First-principles data

Q: What does r²SCAN+rVV10 give for a (001)-oriented surface of stannite Cu$_{2}$ZnGeTe$_{4}$ (outermost layer a half layer of Cu, subsurface 2 Te)?
A: The out-of-plane displacement of outer copper atoms (positive away from the slab centre) is -1.19 Å.

Q: What does r²SCAN give for the (011) surface of Ho6Co2Al in Immm (ending in half a plane of Al over Ho)?
A: The out-of-plane displacement of outer aluminum atoms (positive away from the slab centre) is -0.35 Å.